| Compound | Symmetry | Theory | Result |
|---|---|---|---|
| bismuth telluride (Bi₈Te₇) | P3̄m1 | r2SCAN+rVV10 | volumetric mass density 8.13 g/cc; formation energy with respect to competing phases 5 meV atom⁻¹; energy of cohesion 2.74 eV atom⁻¹; density of states at the Fermi energy 0.02 per eV per atom |
| Fe2P3O10 | P21/m | r2SCAN+U | lowest optic-mode frequency ω_opt,min 29 cm-1 |